Formula  Space group  Method  Result
C8H10N2OS  P-1  r2SCAN + spin-orbit coupling  SOC-induced valence-band spin splitting 0.00 meV; k-linear spin-splitting coefficient of the valence band 0.00 eV Å; conduction-band spin splitting 0.00 meV; linear spin-splitting coefficient of the conduction band 0.00 eV Å
C10H14ClN3O2  Cc  r2SCAN + spin-orbit coupling  SOC-induced valence-band spin splitting 0.00 meV; conduction-band spin splitting 0.00 meV
LiCdF3  P6322  r2SCAN + spin-orbit coupling  SOC-induced valence-band spin splitting 0.00 meV; conduction-band spin splitting 0.00 meV
Ti2Pt2InSb  I-42d  r2SCAN + spin-orbit coupling  SOC-induced valence-band spin splitting 0.00 meV; conduction-band spin splitting 0.00 meV
C2H7BaO8P  P21/c  r2SCAN + spin-orbit coupling  SOC-induced valence-band spin splitting 0.00 meV; k-linear spin-splitting coefficient of the valence band 0.00 eV Å; conduction-band spin splitting 0.00 meV; linear spin-splitting coefficient of the conduction band 0.00 eV Å
ordered BaTe0.5S0.5  R3m  r2SCAN + spin-orbit coupling  SOC-induced valence-band spin splitting 0.00 meV; conduction-band spin splitting 0.00 meV; linear spin-splitting coefficient of the conduction band 0.06 eV Å
K3AlBi2  Ibam  r2SCAN + spin-orbit coupling  SOC-induced valence-band spin splitting 0.00 meV; k-linear spin-splitting coefficient of the valence band 0.00 eV Å; conduction-band spin splitting 0.00 meV; linear spin-splitting coefficient of the conduction band 0.00 eV Å
antifluorite dicalcium stannide  -  r2SCAN + spin-orbit coupling  SOC-induced valence-band spin splitting 0.00 meV; k-linear spin-splitting coefficient of the valence band 0.00 eV Å; conduction-band spin splitting 0.00 meV; linear spin-splitting coefficient of the conduction band 0.00 eV Å
Fr2SnAs2S6  P-3m1  r2SCAN + spin-orbit coupling  SOC-induced valence-band spin splitting 0.00 meV; k-linear spin-splitting coefficient of the valence band 0.00 eV Å; conduction-band spin splitting 0.00 meV; linear spin-splitting coefficient of the conduction band 0.00 eV Å
Li6Pt2O7  P-1  r2SCAN + spin-orbit coupling  SOC-induced valence-band spin splitting 0.00 meV; k-linear spin-splitting coefficient of the valence band 0.00 eV Å; conduction-band spin splitting 0.00 meV; linear spin-splitting coefficient of the conduction band 0.00 eV Å
KCdAs  P4/nmm  r2SCAN + spin-orbit coupling  SOC-induced valence-band spin splitting 0.00 meV; k-linear spin-splitting coefficient of the valence band 0.00 eV Å; conduction-band spin splitting 0.00 meV; linear spin-splitting coefficient of the conduction band 0.00 eV Å
YBi3Se6  P21/m  r2SCAN + spin-orbit coupling  SOC-induced valence-band spin splitting 0.00 meV; k-linear spin-splitting coefficient of the valence band 0.00 eV Å; conduction-band spin splitting 0.00 meV; linear spin-splitting coefficient of the conduction band 0.00 eV Å